First-principles data

Crystal & Case & Functional & Remark & IR band strength gained per cell, quoted for a single line with the same peak height [km/mol] \\
\hline
(2×1) reconstruction of clean Si(001) & gain peak (mostly the As-H stretch of AsH2 bonded to Ge; the lower in wavenumber of 2 such) in the infrared difference spectrum (after less before, reacting groups only, field normal to the surface, 20 cm-1 line width) of the step AsH3(g) → AsH2* + H* (at neighbouring atoms of two dimers in one row (bare Ge and bare Ge)), cell area 2.4 nm² & r²SCAN+rVV10 & not checked against measurements; this method's intensities are noisy on Si and Ge, and weak ones by twofold or more; the product may have lower forms & 1.6 \\